Calculated properties

r2SCAN predicts that an O atom (bonded to 2 Ga and 1 Zn; 3.62 Å from the defect) at interstitial H (charge -1; as H on metal; nearest metals Ga at 1.6 Å, Ga at 1.9 Å, Ga at 2.6 Å, Zn at 2.7 Å and Zn at 3.2 Å) in amorphous GaZnO_x (Ga/Zn = 2/1) (remark: such values missed their lab check; a learned potential made the glass; usually not the lowest form at this charge) has a nuclear quadrupole coupling constant C_Q of ¹⁷O of 5.99 MHz and an electric field gradient asymmetry parameter of 0.35.